crystal; case; functional; remark; result
amorphous HfO2 bearing 6.7 fluorine atoms per square nanometer; reaction F* + aniline → NHPh* + HF, surface cell area 1.19 nm²; HSE06-D3(BJ)//r2SCAN+rVV10; "r2SCAN+rVV10 missed its lab check on barriers; includes a rearrangement of the surface; one patch of a glass that a learned potential made; the slab has a lower form"; activation barrier (from the adsorbed state) 2.12 eV
H-covered Ge(111); "reaction Si2H6(g) + H* → SiH3* + SiH4(g) (exchange with a surface group; the molecule's Si atom gives one of its own H atoms to the leaving group, and takes the surface's) at a surface Ge atom, 1.25 nm² cell"; RPBE//r2SCAN+rVV10; "not checked against measurements; a higher saddle may lie on the way"; "activation barrier (from the adsorbed state) 1.78 eV; transition-state energy (relative to the separated reactants) 1.98 eV; reverse barrier (from the adsorbed products) 2.07 eV; overall barrier (largest rise from any state to a later one, desorption included) 1.98 eV"
hydroxylated α-cristobalite SiO2(101) with 4.9 single silanols per nm²; "reaction O-Hf(C5H5)(NMe2)2* + H2O → O-Hf(NMe2)2(OH)* + CpH (co-reactant's ligand exchange; following O-H* + HfCp(NMe2)3 → O-Hf(C5H5)(NMe2)2* + HNMe2; the grafted Hf is bonded to one O of the surface), 1.63 nm² supercell"; ωB97M-V//r2SCAN+rVV10; "r2SCAN+rVV10 missed its lab check on barriers; a higher saddle may lie on the way"; "activation barrier (from the adsorbed state) 1.22 eV; transition-state energy (relative to the separated reactants) 0.52 eV; reverse barrier (from the adsorbed products) 0.78 eV"
Si(100)-(2×1) with two Cl per dimer, one on each dimer atom; reaction Cl* + BuSH → SBu* + HCl (BuSH = butanethiol), surface cell area 1.18 nm²; HSE06-D3(BJ)//r2SCAN+rVV10; "r2SCAN+rVV10 missed its lab check on barriers; the saddle covers only part of the step"; "activation barrier (from the adsorbed state) 0.66 eV; transition-state energy (relative to the separated reactants) 0.28 eV"
otherwise H-covered Si(110); reaction Ge2H6(g) → GeH3* + GeH3* (dissociative adsorption) at two bonded surface atoms (bare Ge and bare Ge), 1.25 nm² cell; r2SCAN+rVV10; this method missed its lab check on barriers; "activation barrier (from the adsorbed state) 0.75 eV; transition-state energy (relative to the separated reactants) 0.29 eV; overall barrier (largest rise from any state to a later one) 0.75 eV"
amorphous Al2O3 surface with an OH density of 7.2 nm⁻²; "reaction O-H* + Mo(PhEt)2 → O-Mo(PhEt)(PhEt·H)* (Mo(PhEt)2 = bis(ethylbenzene)molybdenum) at a full inhibitor layer of ethanol (bound by EtOH + OH* → C2H5O* + H2O; 5.4 per nm²), less one molecule per cell,, surface cell area 1.11 nm²"; optB88-vdW//r2SCAN+rVV10; "not checked against measurements; a spectator ligand has slipped on or left its metal; an unconfirmed saddle; crowded by its periodic images; one patch of a glass that a learned potential made; the slab has a lower form"; activation barrier (from the adsorbed state) 2.58 eV
otherwise H-covered 4H-SiC(0001) with bilayer steps; "reaction C2H5* → H* + C2H4(g) (β-hydride elimination; the group's β H atom goes to the C atom that bore the alkyl) at two neighbouring atoms of a step's edge (C-C2H5 and C-H), 2.62 nm² cell"; rev-vdW-DF2//r2SCAN+rVV10; "not checked against measurements; a lower path may exist"; "activation barrier 3.35 eV; reverse barrier (from the adsorbed products) 3.10 eV"
H-terminated Al0.25Ga0.75N(0001) apart from the reaction site; reaction CH3* + H* → CH4(g) (recombinative desorption) at two neighbouring top atoms (Ga-CH3 and Ga-H), θ_H = 0.75 ML, cell area 1.04 nm²; ωB97M-V//r2SCAN+rVV10; "r2SCAN+rVV10 missed its lab check on barriers; one random arrangement of the alloy"; "activation barrier 2.83 eV; reverse barrier (from the adsorbed products) 0.75 eV"
β-Si3N4(0001) with 6.0 NH2 and 6.0 NH per nm²; reaction N-H* + InMe3 → N-InMe2* + CH4 (first ligand exchange), 1.50 nm² cell; ωB97M-V//r2SCAN+rVV10; r2SCAN+rVV10 missed its lab check on barriers; "activation barrier (from the adsorbed state) 1.54 eV; transition-state energy (relative to the separated reactants) 0.47 eV; reverse barrier (from the adsorbed products) 1.46 eV"
clean InP(110); "reaction Si2H6(g) → SiH3* + SiH3* (dissociative adsorption; SiH3 goes to the In atom and SiH3 to the P atom) at two top atoms that surface each other across a trough (bare In and bare P), 1.47 nm² cell"; RPBE//r2SCAN+rVV10; r2SCAN+rVV10 missed its lab check on barriers; "activation barrier (from the adsorbed state) 0.93 eV; transition-state energy (relative to the separated reactants) 1.13 eV; reverse barrier 0.95 eV; overall barrier (largest rise from any state to a later one) 1.13 eV"
bare TiN film surface, (100) orientation; reaction MoF6 → MoF5* + F* (dissociative adsorption), 1.16 nm² supercell; r2SCAN+rVV10; "this method missed its lab check on barriers; a higher saddle may lie on the way; a structure isn't fully relaxed; its electronic state is in doubt; the path was followed in a higher electronic state"; "activation barrier (from the adsorbed state) 0.71 eV; transition-state energy (relative to the separated reactants) -4.56 eV; reverse barrier 2.51 eV"
bare Ru(0001); "reaction PhCOOH → C7H5O2* + H* (by C-H scission; PhCOOH = benzoic acid), 1.01 nm² cell"; rev-vdW-DF2//r2SCAN+rVV10; r2SCAN+rVV10 missed its lab check on barriers; "activation barrier (from the adsorbed state) 0.86 eV; transition-state energy (relative to the separated reactants) -2.01 eV"
otherwise clean GaN(10-10) surface; "reaction In(CH3)2* → InCH3* + CH3* (decomposition of an adsorbed fragment; the group's CH3 moves to a surface Ga atom that is three or more bonds from its site, and its In atom bonds to a surface N atom that is two bonds from its site) at two bonded surface atoms (Ga-H and N-In(CH3)2), 1.32 nm² supercell"; RPBE//r2SCAN+rVV10; "r2SCAN+rVV10 missed its lab check on barriers; the surface rearranged as it relaxed"; "activation barrier 0.20 eV; reverse barrier 0.48 eV"
bare Mo(110); "reaction toluidine → C7H8N* + H* (by N-H scission; toluidine = p-toluidine), 1.12 nm² cell"; rev-vdW-DF2//r2SCAN+rVV10; r2SCAN+rVV10 missed its lab check on barriers; "activation barrier (from the adsorbed state) 0.87 eV; transition-state energy (relative to the separated reactants) -2.36 eV"